DFT results

## In at an Zr site in a-Ru50Zr50, mean over sites
PBEsol on r2SCAN geometries results
remark: not checked against measurements; a learned potential made the glass; only 1 site gave a value; sites were chosen for an easy hop of the host's atom
dopant–vacancy pair binding energy, adjacent Zr vacancy, positive if attractive: 0.11 eV
barrier to jump into a neighbouring Zr vacancy: 0.33 eV